First-principles data

According to LDA, the (010) facet of VCrAs2 [Pmc21, orthorhombic] (12.3 Å film) has a surface formation energy of 2.63 J m-2.
According to LDA, La_Y in YH3O3 [P63, hexagonal] (1 in 4) has a theoretical largest E_g near the Fermi energy of 3.877 eV and a theoretical energy gap between occupied and unoccupied states of 3.877 eV.
At the PBEsol level, P_Se in a sheet of PtSe2 (1 in 24) shows an E_vac − E_F of 5.23 eV.
According to MS2, the (001) facet of rock-salt TaC (8.9 Å film) has a DOS within ~0.2 eV of E_F of 0.283 states/eV per atom.
At the MACE-MPA-0 (machine-learned potential) level, a neutral O vacancy (5-fold site) in CaIrO3 [Cmcm] (30-atom cell, from the pure elements) shows a formation enthalpy of 3.48 eV.
At the RPBE level, C_N (next to 3 Nb and 3 Ta) in TaNb2V3N6 [P-6m2, hexagonal] (16.7% C) shows a DOS within ~0.4 eV of E_F of 0.334 states/eV per atom.
At the MACE-MPA-0 (machine-learned potential) level, the (100) facet of Ru2Si [Pnma, orthorhombic] (7.9 Å film) shows a surface formation energy of 2.41 J m-2.
At the WC level, neutral V_Ga in In5GaAs5Sb [P3m1, trigonal] (48-atom cell) shows a highest spin moment of any atom of 0.125 μ_B.
At the PBE level, NiAgIn3 [P3m1, trigonal] shows a c33 of 141.9 GPa, a c44 of 30.37 GPa, a ν (Hill average) of 0.321, a speed of sound (longitudinal, polycrystalline) of 3.524 km/s, a v_t (polycrystal) of 1.808 km/s and a θ_D from elastic constants of 219.5 K.
According to r2SCAN, P_O (next to 2 Mg and 4 Zn) in MgZn3O4 [Pm-3m, cubic] (1 in 16) has a ΔE_sub of 7.13 eV.
At the PBEsol level, a freestanding sheet of CdMnBr4 shows a highest spin moment of any atom of 4.400 μ_B.
According to GFN1-xTB (tight binding), In4AlP5 [R3m, rhombohedral] has a Voigt–Reuss–Hill shear modulus of 26.64 GPa, an E_VRH of 70.64 GPa, a c11 of 106.4 GPa, a c12 of 50.29 GPa, a c13 of 44.38 GPa and a c33 of 117.2 GPa.
According to PBE, the (110) facet of zinc-blende SnC [F-43m, cubic] (5.4 Å film, hydrogen-capped) has a surface energy referenced to the bulk and molecular H2 of -0.243 J m-2.
At the PBEsol level, a (110) thin film of FeCo (about 10 Å thick, with Mn for the outermost Co) shows a DOS within ~0.2 eV of E_F of 0.934 states/eV per atom, a spin polarization near the Fermi level of -25.88 % and a highest spin moment of any atom of 2.903 μ_B.
According to WC, the (100) facet of CrCS [Pmn21, orthorhombic] (7.2 Å film) (remark: doubtful: it includes the strain energy of another functional's geometry) has a surface formation energy of 1.01 J m-2.
At the r2SCAN level, the (11-20) surface of alpha-GeTe [R3m] (8.4 Å film) (remark: doubtful: it includes the strain energy of another functional's geometry) shows a surface formation energy of 0.25 J m-2.
At the PBEsol level, the (111) facet of L12 Pd3Fe (4.4 Å film) shows a surface formation energy of 1.74 J m-2.
At the LDA level, a neutral O vacancy in KReO4 [C2/c] (24-atom cell, from the pure elements) (remark: doubtful: it includes the strain energy of another functional's geometry) shows a formation enthalpy of 4.52 eV.
At the LDA level, MgCdCl4 [C2/m, monoclinic] shows a CBM effective mass of 0.41 m_e.
According to PBE, In_Zr in a sheet of HfZrN2Cl2 (1 in 4) (remark: doubtful) has an E_vac − E_CBM of 6.30 eV.
At the r2SCAN level, TiPtGe2 [Pmn21] shows a DOS within ~0.2 eV of E_F of 0.372 states/eV per atom.
According to PBEsol, a (010) thin film of Ta2O5 (about 13 Å thick) has a lattice parameter a of 3.848 Å, a unit cell dimension b of 3.875 Å, an average nearest-neighbor distance of 1.926 Å and an out-of-plane distance between the outermost atoms of 10.98 Å.
At the PBE level, a neutral Si-on-W antisite (next to 10 Si) in W2MoGe2Si4 [Cm] (27-atom cell) shows a DOS within ~0.4 eV of E_F of 0.310 states/eV per atom.
According to PBE, SnGe3O8 [P2/m, monoclinic] has a mean Ge–neighbor distance (6 nearest neighbors) of 1.931 Å.
According to PBEsol+D3, Ga4SeS3 [Cm, monoclinic] has a theoretical electronic band gap of 1.29 eV.
According to PBE, Ca3MgO4 [Pm-3m] has an average volume per atom of 13.1 Å³/atom.
According to HSE03, neutral V_O (3-fold site) in Hf3TiO8 [I-42m, tetragonal] (24-atom cell) has a theoretical largest E_g near the Fermi energy of 2.948 eV and a theoretical energy gap between occupied and unoccupied states of 1.091 eV.
According to PBE, Mg_Zn (site 1 of 3) in Cd2Zn3O5 [R3m, rhombohedral] (1 in 9) has a lattice parameter a of 3.381 Å, a unit cell dimension c of 42.54 Å, an average distance from the dopant site to its 4 nearest neighbors of 2.020 Å and a relative variation of the volume per atom of -0.069 %.
According to PBEsol, neutral V_Mo in MoCr2Si6 [C222, orthorhombic] (36-atom cell, from the pure elements) has a formation enthalpy of 3.11 eV.
According to PBEsol, the (001) facet of orthorhombic RhGe (9.7 Å film) has a surface formation energy of 1.82 J m-2.
At the LDA level, W2TeSSe2 [Pm] (remark: doubtful: it includes the strain energy of another functional's geometry) shows a ΔE_mix vs. Pm WSSe and Pm WTeSe of 16.67 meV per atom.
According to LDA, WMo3Te7S [Pm] has a DOS within ~0.4 eV of E_F of 0.352 states/eV per atom.